CdAuIn in F-43m
functional: revTPSS
mean density of states in a window of roughly ±0.4 eV centred on E_F: 0.342 states/eV per atom

SnCrO₂ in R3̄m, rhombohedral
functional: DFT-r2SCAN
mean density of states in a window of roughly ±0.4 eV centred on E_F: 0.116 states/eV per atom
degree of spin polarisation around E_F: -0.26 %
highest spin moment of any atom: 2.631 μ_B